First-principles data

DD-RSH-CAM gives Rb2H2Se [C2/c] a calculated band-gap energy of 5.34 eV.

rev-vdW-DF2 predicts that Li2GeSe3 [Imm2] has a calculated band-gap energy of 0.52 eV.

DFT (PBEsol) gives CaAuZn2Ge [I4mm] a calculated band-gap energy of 0.00 eV.

hybrid DFT (HSE06) predicts that ordered BaHf0.5Zr0.5O3 [P4/mmm] (-1.6% equibiaxial strain in (001)) has a calculated band-gap energy of 4.85 eV.

mBJ gives hafnium(IV) selenide [Pnma] a calculated band-gap energy of 0.77 eV. Experiment gives HfSe2 (P-3m1) a band gap of 1.13 eV.

hybrid DFT (HSE06) predicts that antiperovskite Mg3NAs [Pm-3m] has a calculated band-gap energy of 2.32 eV.

DD-r²SCANH predicts that Ca3CdO4 [Pmmm] (-0.5% equibiaxial strain in (001)) has a calculated band-gap energy of 4.86 eV.

DFT (LDA) gives In6NP4As [R3] (+2% biaxial strain in the (0001) plane, other dimensions held) a calculated band-gap energy of 0.00 eV.

TPSSh gives Ca2Hf3O8 [C2/m] (under +0.75% shear between [100] and [010]) a calculated band-gap energy of 5.24 eV.

OFR2 predicts that cubic titanium disulphide has a calculated band-gap energy of 0.00 eV. In the lab, TiS2 (C6 (CdI2 type), P-3m1) shows an optical gap of 0.7 eV (298 K, near-stoichiometric, slightly Ti-rich).

hybrid DFT (HSE06) predicts that TaNb3TiN5 [P3m1] has a calculated band-gap energy of 0.00 eV.

DFT (LDA) predicts that Mn4Pd3Cu [P4/mmm] (remark: not the ground state) has a calculated band-gap energy of 0.00 eV.